First-principles data

Compound, Symmetry, Functional, Computed onset–gap separation (E_onset − E_gap) [eV], Absorption threshold for vertical transitions at α = 10 μm⁻¹ [eV], Absorption coefficient at 589 nm from direct transitions [per μm], Ideal solar conversion efficiency of a 0.5 micron thick PV cell without phonon-assisted absorption [%]
MgCo3O(PO4)3, P-1, r²SCAN+U shifted to the HSE06 gap, 0.01, 2.63, 0.00, 15.1